Calculated properties

Task: estimate the SG4 result for GaAl5N5As in R3 (remark: without LO-TO splitting).
Answer: highest Γ-point phonon frequency 698 cm⁻¹